{"compound": "CuIn₃Sr", "space_group": "No. 107", "system": "Ba(Sr), 1 of 5 replaced", "method": "BEEF-vdW", "density of states N(E) averaged over approximately E_F ± 0.4 eV [states/eV per atom]": 0.439}
{"compound": "Sr3LaIn4", "space_group": "P4/mmm", "method": "DFT (r2SCAN)", "density of states N(E) averaged over approximately E_F ± 0.4 eV [states/eV per atom]": 0.541}
{"compound": "rhombohedral LaNiO₃", "system": "Ca(Ni), 1 of 8 replaced", "method": "r2SCAN+rVV10", "density of states N(E) averaged over approximately E_F ± 0.4 eV [states/eV per atom]": 0.063, "near-E_F spin polarization [%]": 70.79, "net magnetic moment of the simulation cell (spin only) [μB]": 6, "maximum local spin moment [μB]": 1.390}
{"compound": "O₈Ti₃W", "space_group": "No. 71", "method": "DFT (PBEsol)", "density of states N(E) averaged over approximately E_F ± 0.4 eV [states/eV per atom]": 0.531, "maximum local spin moment [μB]": 0.000}
{"compound": "PtRhY", "space_group": "No. 12", "system": "Ni(Rh), 1 of 12 replaced", "method": "DFT (PBEsol)", "density of states N(E) averaged over approximately E_F ± 0.4 eV [states/eV per atom]": 0.745}
{"compound": "Mg₃Ni₇RhY", "space_group": "No. 8", "method": "DFT (PBEsol)", "density of states N(E) averaged over approximately E_F ± 0.4 eV [states/eV per atom]": 0.920}
{"compound": "CrPTi", "space_group": "No. 189", "method": "rSCAN", "density of states N(E) averaged over approximately E_F ± 0.4 eV [states/eV per atom]": 0.591}
{"compound": "Ba3Al5", "space_group": "P63/mmc", "system": "In substituting for Al (3-fold site), 1 in 20", "method": "HSE03", "density of states N(E) averaged over approximately E_F ± 0.4 eV [states/eV per atom]": 0.394}
{"compound": "C15 NbCo2", "space_group": "Fd-3m", "method": "HSE12s", "density of states N(E) averaged over approximately E_F ± 0.4 eV [states/eV per atom]": 0.686}
{"compound": "L12 Pt₃Ti", "system": "Sc(Pt), 16.7% Sc-doped", "method": "r2SCAN+rVV10", "density of states N(E) averaged over approximately E_F ± 0.4 eV [states/eV per atom]": 0.816}
{"compound": "hexagonal NNi₃", "system": "Al(Ni), 1 of 18 replaced", "method": "r2SCAN+rVV10", "density of states N(E) averaged over approximately E_F ± 0.4 eV [states/eV per atom]": 0.545}
{"compound": "Au₂Ba₂Sn", "space_group": "No. 12", "method": "SCAN+rVV10", "density of states N(E) averaged over approximately E_F ± 0.4 eV [states/eV per atom]": 0.402}
{"compound": "NiV₃", "space_group": "No. 223", "system": "Mn(Ni), 1 of 8 replaced", "method": "vdW-DF3-opt2", "density of states N(E) averaged over approximately E_F ± 0.4 eV [states/eV per atom]": 1.232}
{"compound": "SrMg2Au", "space_group": "Cmcm", "method": "WC", "density of states N(E) averaged over approximately E_F ± 0.4 eV [states/eV per atom]": 0.537}
{"compound": "NbSe₆Te₂W₃", "space_group": "No. 6", "system": "neutral Liᵢ, 24 atoms per supercell", "method": "rVV10", "remark": "doubtful: the cells may differ in a second way, such as a distortion that only some of them made, so their differences needn't come from the stated change", "density of states N(E) averaged over approximately E_F ± 0.4 eV [states/eV per atom]": 0.230}
{"compound": "CoNiSi₂Ti₂", "space_group": "No. 26", "method": "hybrid DFT (HSE06)", "remark": "doubtful: the average over energy may be far from the value at the Fermi level itself, and can even change the other way", "density of states N(E) averaged over approximately E_F ± 0.4 eV [states/eV per atom]": 0.474}
{"compound": "AuLaSi", "space_group": "No. 187", "system": "K(La), 1 of 8 replaced", "method": "SOGGA", "density of states N(E) averaged over approximately E_F ± 0.4 eV [states/eV per atom]": 0.659}
{"compound": "NbS₆Sn₂", "system": "two-dimensional crystal", "method": "optB88-vdW", "density of states N(E) averaged over approximately E_F ± 0.4 eV [states/eV per atom]": 0.276}
{"compound": "MoS₂SeTe₅VW₂", "space_group": "No. 1", "method": "r2SCAN+D3(BJ)", "density of states N(E) averaged over approximately E_F ± 0.4 eV [states/eV per atom]": 0.392, "alloy formation enthalpy from the Cm parent compounds W₂Mo₂S₂Te₅Se and W₂V₂S₂Te₅Se [meV atom⁻¹]": 5.300}
{"compound": "LaMnRuP2", "space_group": "I-4m2", "system": "neutral P interstitial, 25-atom cell", "method": "DFT (PBEsol)", "density of states N(E) averaged over approximately E_F ± 0.4 eV [states/eV per atom]": 0.589}
{"compound": "Ge₃I₅La₆", "space_group": "No. 2", "system": "Se(I) (site 2 of 3), 1 of 10 replaced", "method": "r2SCAN+D3(BJ)-ATM", "density of states N(E) averaged over approximately E_F ± 0.4 eV [states/eV per atom]": 0.196}
{"compound": "Ta5Si3", "space_group": "Fmmm", "system": "Pt substituting for Ta (site 1 of 3), 1 in 20", "method": "hybrid DFT (HSE06)", "density of states N(E) averaged over approximately E_F ± 0.4 eV [states/eV per atom]": 0.329}
{"compound": "MoSe₁₀Ta₄", "space_group": "No. 8", "system": "Nb(Ta) (site 3 of 4), 1 of 12 replaced", "method": "rev-vdW-DF2", "density of states N(E) averaged over approximately E_F ± 0.4 eV [states/eV per atom]": 0.554}
{"compound": "Hf3ZrBi2As2", "space_group": "P3m1", "system": "Si substituting for As (next to 6 Hf), 1 in 8", "method": "r2SCAN+SOC", "density of states N(E) averaged over approximately E_F ± 0.4 eV [states/eV per atom]": 0.345}